First-principles data

Within DFT-r2SCAN, MgWRh2 in P4/mmm is found to have a volume per atom of 14.8 Å^3/atom.
Within r²SCAN+rVV10, Cs₂TeCl₆(111) [Fm-3m] covered by GaSe(0001) [P-6m2] is found to have a work per unit area to separate the interface into two free surfaces of 0.237 J m-2, a shortest interatomic distance across the interface of 3.81 Å and an interfacial dipole of 0.149 eV.
Within DFT-r2SCAN, Re₃Lu deposited on a-HfO₂ (remark: a learned potential made the glass; this method failed a lab check: effective work function on HfO₂) is found to have an EWF of 3.49 eV.
Within r²SCAN+rVV10, Sr₃GeO(010) [Pnma] covered by MoB(001) [I4₁/amd] is found to have a shortest interatomic distance across the interface of 2.08 Å and an interfacial dipole of 2.13 eV.
SiC(110) [F-43m] covered by PdCu₃(110) [Pm-3m] was studied in r²SCAN+rVV10, where its shortest interatomic distance across the interface equals 2.05 Å and its interfacial dipole equals -0.756 eV.
The (10-10) face of zincite (zinc monoxide) was studied in DFT-r2SCAN, where its surface energy γ equals 1.11 J m-2.
PtSe2 on SnSe was studied in r²SCAN+rVV10 with HSE06 band edges (remark: this method failed a lab check: barrier for holes), where its valence-band offset (bottom layer minus the top layer) equals 0.879 eV.
Fd-3m Si(110) on Pna21 ZnSiN2(010) was studied in r²SCAN+rVV10 with HSE06 band edges, where its valence-band offset (film minus the substrate) equals 2.53 eV and its conduction-band offset (film minus the substrate) equals -1.23 eV.
SrO(100) [Fm-3m] covered by Fe₂B(001) [I4/mcm] was studied in r²SCAN+rVV10, where its shortest interatomic distance across the interface equals 1.49 Å and its interfacial dipole equals 4.77 eV.
Within r²SCAN+rVV10, Ge(110) [Fd-3m] covered by LaTaO₄(100) [P2₁/c] is found to have a work per unit area to separate the interface into two free surfaces of 0.767 J m-2, a shortest interatomic distance across the interface of 1.94 Å and an interfacial dipole of -1.33 eV.
Within derived from HSE06 and from an estimate of the branch point (r²SCAN+rVV10), tetragonal ordered AlSb₀.₅As₀.₅ in I-42d, No. 122 is found to have a shifted charge neutrality level (CNL) above the VBM of 0.674 eV.
a film of RuP₂(101) [Pnnm] on ZnTe(100) [F-43m] was studied in r²SCAN+rVV10 with HSE06 band edges, where its valence-band offset (film minus the substrate) equals -0.119 eV and its conduction-band offset (film minus the substrate) equals -1.11 eV.
TaZr on amorphous Al2O3 was studied in DFT-r2SCAN (remark: a learned potential made the glass), where its vacuum WF of the gate electrode with the dielectric removed equals 3.39 eV and its work of separation with slabs frozen at the interface geometry equals 3.44 J m-2.
a film of Al₂O₃(100) [C2/m] on CdTe(100) [F-43m] was studied in r²SCAN+rVV10 with HSE06 band edges, where its valence-band offset (film minus the substrate) equals -3.49 eV and its conduction-band offset (film minus the substrate) equals 1.86 eV.
Within r²SCAN+rVV10 with HSE06 band edges, Li₃N(10-10) [P6/mmm] contacted by Ta(110) [Im-3m] (remark: this method failed a lab check: a barrier's change between two metals on one substrate) is found to have a Schottky barrier to the conduction band of -0.0255 eV and a Schottky barrier to the valence band of 2.03 eV.
Within r²SCAN+rVV10, tetragonal ordered Ga₀.₇₅Al₀.₂₅P in I-42m, No. 121 is found to have a volume per atom of 20.2 Å^3/atom.
Within DFT-r2SCAN, trigonal Ga₂NV₆ in P-3m1, No. 164 is found to have a D_calc of 6.73 g/cm3, an energy above the convex hull of competing phases of -7 meV atom⁻¹, a cohesive energy of the solid of 4.84 eV/atom and an electronic DOS g(EF) of 0.67 per eV per atom.
Within r²SCAN+rVV10, Li₃P(0001) [P6₃/mmc] covered by Bi₂Ir₂O₇(111) [Fd-3m] (remark: this method failed a lab check: work of separation) is found to have a work per unit area to separate the interface into two free surfaces of 1.84 J m-2.
Within r²SCAN+rVV10, Sb₂S₃(100) [Pnma] covered by SiC₂N₄(110) [Pn-3m] is found to have a work per unit area to separate the interface into two free surfaces of 0.354 J m-2, a shortest interatomic distance across the interface of 2.10 Å and an interfacial dipole of 0.0229 eV.
R-3m NaRhO2(10-14) on Fm-3m NaCl(100) was studied in r²SCAN+rVV10, where its work per unit area to separate the interface into two free surfaces equals 0.451 J m-2, its shortest interatomic distance across the interface equals 2.43 Å and its interfacial dipole equals 0.454 eV.
cubic silver tetracyanoborate in P-43m, No. 215 was studied in DFT-r2SCAN, where its shear modulus G equals 3 GPa and its Young modulus equals 9 GPa.
Within r²SCAN+rVV10, Cs(110) [Im-3m] covered by CoSi(110) [P2₁3], coincidence cell 2 is found to have a work per unit area to separate the interface into two free surfaces of 1.19 J m-2, a shortest interatomic distance across the interface of 3.40 Å and a ΔΦ (film relative to the substrate) of 2.91 eV.
Within dielectric-dependent PBE0, the a-Al₀.₆Ca₀.₄O₁.₃/GaN insulator-semiconductor interface (remark: a learned potential made the glass) is found to have a calculated dielectric film band gap (Eg) of 6.52 eV.
Within r²SCAN+rVV10, LuVO₄(100) [I4₁/amd] covered by HfGeO₄(112) [I4₁/a] is found to have a work per unit area to separate the interface into two free surfaces of 1.75 J m-2, a shortest interatomic distance across the interface of 1.80 Å and an interfacial dipole of 0.824 eV.
Within r²SCAN+rVV10, the interface between Ni(111) and orthorhombic perovskite-structured SrHfO₃(001) is found to have a film–substrate separation of 1.74 Å.
The (114) face of chalcopyrite As₂BeSn in I-42d, No. 122 was studied in r²SCAN+rVV10, where its surface energy γ equals 1.06 J m-2.
OsP₂(101) [Pnnm] contacted by Pt(100) [Fm-3m] was studied in r²SCAN+rVV10 with HSE06 band edges (remark: this method failed a lab check: a barrier's change between two metals on one substrate), where its Schottky barrier to the conduction band equals 0.863 eV and its Schottky barrier to the valence band equals 0.514 eV.
SrMg₂As₂(0001) [P-3m1] covered by ZnS(0001)A [P6₃mc] [4H polytype] was studied in r²SCAN+rVV10, where its interfacial dipole equals 1.34 eV.
Within r²SCAN+rVV10, SrTa₂O₆(100) [Pnma] covered by FePt(100) [P4/mmm] is found to have a shortest interatomic distance across the interface of 2.12 Å and an interfacial dipole of 0.812 eV.
Within r²SCAN+rVV10, the VSe₂/single-layer SnSe junction is found to have an unrelaxed interfacial cleavage energy of 0.370 J m-2, a vertical separation dz at the interface of 3.23 Å, a WF of the contact of 5.22 eV and a vacuum-level shift ΔE_vac upon sheet adsorption of -0.491 eV.
P63/mmc WB2(0001) on P63/mmc YSF(0001) was studied in r²SCAN+rVV10 with HSE06 band edges (remark: this method failed a lab check: a barrier's change between two metals on one substrate), where its Schottky barrier to the conduction band equals 0.893 eV and its Schottky barrier to the valence band equals 2.64 eV.
Within r²SCAN+rVV10, RuAl(111) [Pm-3m] covered by Pd(111) [Fm-3m] is found to have a work per unit area to separate the interface into two free surfaces of 4.51 J m-2, a shortest interatomic distance across the interface of 2.32 Å and a ΔΦ (film relative to the substrate) of 0.673 eV.